Computed values

CaRuSb2Te6 in #12 | r²SCAN | magnetic moment per atom 0.00 μ_B/atom
Ir2AsO5 in #10 | r2SCAN+rVV10 | magnetic moment per atom 0.00 μ_B/atom
La3V4Fe3 in #129 | r²SCAN | magnetic moment per atom 0.18 μ_B/atom
half-Heusler NbFeSb | r²SCAN | magnetic moment per atom 0.00 μ_B/atom
Ta3Os2C3 in I4/mmm | r²SCAN | magnetic moment per atom 0.00 μ_B/atom
BaIr2O5 in #2 | r²SCAN | magnetic moment per atom 0.00 μ_B/atom
Bi2Fe2O5 in #64 | r2SCAN+U+rVV10 | magnetic moment per atom 0.00 μ_B/atom
HfCO4 in P21 | r2SCAN+rVV10 | magnetic moment per atom 0.00 μ_B/atom
GeBN2Cl in #143 | r2SCAN+rVV10 | magnetic moment per atom 0.00 μ_B/atom
In2SiS5 in #2 | r2SCAN+rVV10 | magnetic moment per atom 0.00 μ_B/atom
Ru2WO6 in #14 | r²SCAN (remark: the magnetic order is undecided) | magnetic moment per atom 0.00 μ_B/atom
Ti6MnC6N in #148 | r²SCAN | magnetic moment per atom 0.00 μ_B/atom
Ba3SrCu2Se4 in #121 | r²SCAN | magnetic moment per atom 0.03 μ_B/atom
Co4Be3Ga2 in #123 | r²SCAN (remark: the magnetic order is undecided) | magnetic moment per atom 0.00 μ_B/atom
Li12Ba6Fe6InAl5As16P2 in #25 | r²SCAN | magnetic moment per atom 0.00 μ_B/atom
alpha-Al2O3 in #167 | r2SCAN+rVV10 | magnetic moment per atom 0.00 μ_B/atom
CaMo4Au2 in #74 | r²SCAN | magnetic moment per atom 0.00 μ_B/atom
Sr2As in R-3m | r2SCAN+rVV10 (remark: the magnetic order is undecided) | magnetic moment per atom 0.27 μ_B/atom
InAl3N4 in #31 | r²SCAN | magnetic moment per atom 0.00 μ_B/atom
ZnGeSiO5 in #54 | r²SCAN | magnetic moment per atom 0.00 μ_B/atom
HfSn3 in #221 | r²SCAN | magnetic moment per atom 0.00 μ_B/atom
C16H2O6N16Se18S2 in #2 | r2SCAN+D4 | magnetic moment per atom 0.00 μ_B/atom
Zr3O2 in #40 | r²SCAN | magnetic moment per atom 0.00 μ_B/atom
HfNbSi2 in #31 | r²SCAN | magnetic moment per atom 0.00 μ_B/atom